First-principles data

diffusion of the pair of substitutional Zn and a vacancy on Si sites in bulk tetragonal MoSi2
functional: PBEsol
remark: the same calculation in r2SCAN missed its lab check
activation energy for migration: 0.60 eV